| Crystal | Symmetry | Case | Method | Result |
|---|---|---|---|---|
| Al2 Ga1 Ni4 Y1 | No. 166 | (112̄0) slab, 8.0 Å slab | r2SCAN | density of states within about 0.2 eV of the Fermi level 0.554 states/eV per atom |
| C1 N1 O2 Sc4 | No. 139 | Bi incorporated on the Sc sublattice (BiSc) (next to 1 C, 1 N and 4 O), 1-in-16 replacement | optB88-vdW | density of states within about 0.4 eV of the Fermi level 0.251 states/eV per atom |
| IrAgCu2Al4 | P3m1 | neutral O interstitial, 32-atom cell | HISS | density of states within about 0.4 eV of the Fermi level 0.206 states/eV per atom |
| La2 Mg1 O4 | No. 64 | - | GW (G0W0@r²SCAN) | theoretical widest gap near the Fermi level 4.944 eV; theoretical gap between filled and empty levels 4.944 eV |